First-principles data

When an O atom (bonded to 3 In and 1 Ga; 3.92 Å from the defect) at an O vacancy with one H 3.6 Å away (charge -1; as H on metal; the missing O was bonded to 3 In; the metals nearest to the vacant site are Ga at 1.7 Å, In at 1.7 Å, In at 2.3 Å, In at 3.1 Å and In at 3.1 Å) in a-InGaZnO (In:Ga:Zn = 3:1:1) is calculated with LAK on r2SCAN geometries (remark: such values missed their lab check; a learned potential made the glass; it may ionize in a larger cell; metals trap two of the electrons, and in HSE06 such forms are almost never as stable as charge +1), the oxygen-17 quadrupolar coupling C_Q is 1.71 MHz.

We ran HSE06 on r2SCAN geometries on an O atom (bonded to 3 In and 1 Ga; 2.56 Å from the defect) at an O vacancy (charge +2; the missing O was bonded to 1 In and 2 Ga; nearest metals Ga at 1.8 Å, In at 2.1 Å, Ga at 2.6 Å, Ga at 3.2 Å and In at 3.3 Å) in amorphous ternary oxide containing indium and gallium in a mole ratio of 1 to 2 (remark: such values missed their lab check; a learned potential made the glass; includes a lasting rearrangement of the glass) and found that its oxygen-17 quadrupolar coupling C_Q is -3.82 MHz.

When an O atom (bonded to 1 In and 2 Ga at 1.83 to 2.07 Å) in amorphous ternary oxide containing indium and gallium in a mole ratio of 1 to 1 (quenched sample no. 7, free of defects) is calculated with r2SCAN (remark: such values missed their lab check; a learned potential made the glass), the oxygen-17 quadrupolar coupling C_Q is 5.57 MHz and the quadrupole asymmetry parameter η is 0.36.

When an O atom (bonded to 3 In and 1 Ga at 1.98 to 2.32 Å) in amorphous In-Ga oxide (In:Ga = 3:1) (defect-free, quenched sample 6) is calculated with HSE06 on r2SCAN geometries (remark: such values missed their lab check; a learned potential made the glass), the oxygen-17 quadrupolar coupling C_Q is 3.13 MHz.